Simulation summary

BaSr3Mg2As4 (space group Cm, no. 8) (uniaxially strained by +1.5% along [001]) was studied in AM05, where its computed VBM–CBM gap equals 0.93 eV. Measurements on LiInTe2 (chalcopyrite, I-42d) at ambient pressure find a band gap of 1.46 eV. LiInTe2 (space group P-3m1, no. 164) (at a pressure of 4 GPa) was studied in HSE06 hybrid DFT, where its computed VBM–CBM gap equals 0.70 eV. Cs2KLa3Te3Se3 (space group P1, no. 1) was studied in HSE06 hybrid DFT, where its computed VBM–CBM gap equals 2.55 eV. Within r2SCAN meta-GGA, Pb4CdSTe4 (space group R-3m, no. 166) (+3% strain along [1-100], no Poisson relaxation) is found to have a computed VBM–CBM gap of 0.82 eV. When Si0.5Ge0.5 (alloy, amorphous) is measured, the optical gap is 1.45 eV (film, hydrogenated a-Si,Ge:H, about 50 at.% Ge, glow discharge, Tauc plot). SiGe (space group I2_13, no. 199) was studied in HSE06 hybrid DFT, where its computed VBM–CBM gap equals 0.00 eV. HgPb2Sn3Te6 (space group C2/m, no. 12) was studied in HSE12s+SOC, where its computed VBM–CBM gap equals 0.00 eV. ZrVCo (space group Imma) was studied in r2SCAN meta-GGA, where its computed VBM–CBM gap equals 0.00 eV. Within r2SCAN+D4, Cu3O (space group P-31m, no. 162) (at a pressure of 3 GPa) is found to have a computed VBM–CBM gap of 0.00 eV. KIn2TaSe4 (space group I-42m) was studied in DFT-LDA, where its computed VBM–CBM gap equals 1.45 eV. Mg4TaNbN6 (space group Cm, no. 8) (at a pressure of 2.5 GPa) was studied in DFT (PBEsol), where its computed VBM–CBM gap equals 1.75 eV. Measurements on B (phase not stated) find a band gap of 1.55 eV (298 K). α-B (space group R-3m) was studied in HISS, where its computed VBM–CBM gap equals 2.27 eV. Within HSE06 hybrid DFT, Cs2MgC2O6 (space group R-3m, no. 166) is found to have a computed VBM–CBM gap of 4.80 eV.